First-principles data

AMSET without the carriers' screening of phonons (r²SCAN's bands fitted to HSE06's, with spin-orbit coupling) run on Ba1 Bi1 Tl1 (P3m1), temperature: 300, bands: hse06, carriers: holes, doping: 19 finished: p-type carrier mobility at 300 K computed with AMSET = 849 cm²/(V s), AMSET hole mobility along the second-best axis at 300 K = 1115 cm²/(V s), relative contribution of polar optical phonons to hole scattering in the pure crystal at 300 K = 81 %, 1/τ_POP (holes, pure crystal, 300 K) = 14.7 per ps, μh (p = 10¹⁹ cm⁻³, 300 K, AMSET) = 585 cm²/(V s), p-type conductivity at p = 10¹⁹ cm⁻³ and 300 K (AMSET) = 939 S/cm
r²SCAN+rVV10 run on Ba4 Pd1 (I4/mmm) finished: V/N = 53.1 Å³ per atom
r2SCAN run on Pr2Co3Al9 (Cmcm) finished: electron velocity at the Fermi level = 2.94 10⁵ m/s
Boltzmann equation in PET-MAD, on a structure that the potential relaxed and DFT didn't run on Pb2SnO4 (Pbam), temperature: 300 finished: ratio of coherences' conductivity κC to total lattice thermal conductivity at 300 K (Boltzmann equation, machine-learned force field) = 10.43 %, relative contribution of four-phonon processes to the scattering of heat-carrying modes at 300 K, from the Boltzmann transport equation with a machine-learned potential = 14.8 %, phonon mean free path at which the normalized cumulative κL reaches 0.5 (BTE with an MLFF, T = 300 K) = 18.4 nm, 300 K lattice thermal conductivity (LTC) along a from the Peierls–Boltzmann equation using a machine-learned potential = 2.07 W/(m·K), b-axis lattice thermal conductivity at 300 K (machine-learned interatomic potential, phonon BTE) = 2.03 W/(m·K), κL,c(300 K) from MLIP + phonon BTE = 2.91 W/(m·K)
r2SCAN run on Al6 Fe8 Os1 Si9 (P1̄) finished: bulk modulus B = 188 GPa
HSE06+D3 run on Au1 Be1 Cu1 Si1 Te4 (I4̄) finished: magnetic moment = 0.00 μB per atom
r²SCANh run on Cd1 O3 Ti1 (Pmc2₁) finished: calculated band gap = 3.70 eV [lab value: Cd1 O3 Ti1 (phase not stated): band gap 2.8 eV]
r²SCAN+rVV10 run on Li6 Ni1 O7 Sc2 (P1̄) finished: D_calc = 3.10 g cm⁻³, energy relative to competing phases = 49 meV atom⁻¹, energy of cohesion = 5.18 eV per atom
Boltzmann equation in r²SCAN, with Al's mass set to 45 run on Al1 B2 O6 Sc1 (R3̄), temperature: 300, grain: 20, mass of: Al, mass: 45.0 finished: share of κ_lat due to interband phonon tunnelling at 300 K (r2SCAN, Boltzmann equation, mass substitution on one element) = 2.00 %, relative weight of four-phonon processes in the scattering of heat-conducting phonons at 300 K after changing the mass of one atomic species (r2SCAN Boltzmann transport) = 3.0 %, Λ50 at 300 K (phonon BTE, r2SCAN, mass of one element changed) = 42.1 nm, κL along a at 300 K (BTE, r2SCAN, one element's mass modified) = 20.32 W/(m·K), κL along b at 300 K (r2SCAN, phonon BTE, modified mass for one element) = 20.32 W/(m·K), lattice thermal conductivity along the c axis at 300 K (BTE, r2SCAN, one element's mass modified) = 16.40 W/(m·K)
HSE06 run on rocksalt InN (Fm3̄m) finished: calculated direct band gap = 1.82 eV [lab value: InN (P63mc): band gap 0.7 eV (approximate)]
r²SCAN+U run on Fe2 O5 V1 (C2/c) finished: E_f = -1.96 eV per atom
r2SCAN run on P3 S1 Ti4 (P3̄m1) finished: V/N = 15.3 Å³ per atom
r²SCAN+rVV10 run on CuSbTe2 (P3m1) finished: magnetic moment = 0.00 μB per atom
HSE06, with r²SCAN's spin-orbit correction run on Bi1 S2 Tl1 (R3̄m), wavelength: 850, thickness: 1500, diameter: 20, bias: 2, gap: HSE06, bands: hse06 finished: calculated absorber energy bandgap (Eg) in the photodiode = 0.30 eV
r2SCAN run on As4 Ca4 F1 K1 Na4 O16 (I4/m) finished: V/N = 13.4 Å³ per atom
r2SCAN run on Hf1 O8 Pd6 (Fm3̄m) finished: bulk modulus B = 171 GPa